First-principles data

* H in Cu with 100 ppm Y at 150 °C: LDA migration energy 0.406 eV, trap binding energy 0.111 eV
* H in Rh doped with 5 ppm Ir at T = 160 °C: DFT-PBE migration energy 0.480 eV, trap binding energy -0.0126 eV
* H in Al (1000 ppm vacancies, 150°C): LDA migration energy 0.164 eV, trap binding energy 0.338 eV, log₁₀ of the apparent diffusion constant in m²·s⁻¹ -10.11, log10 of the effective Sieverts' constant in mol m⁻³ Pa^−0.5 -4.67
* H in Pd (1000 ppm vacancies, 25°C): DFT-PBE migration energy 0.251 eV, trap binding energy 0.150 eV
* H in Rh doped with 1000 ppm Ti under +1.5 GPa at T = 145 °C: DFT-PBE (remark: positive pressure is hydrostatic tension) migration energy 0.468 eV, trap binding energy 0.0320 eV
* H in Al doped with 2000 ppm Y at T = 150 °C: DFT-PBE migration energy 0.152 eV, trap binding energy 0.236 eV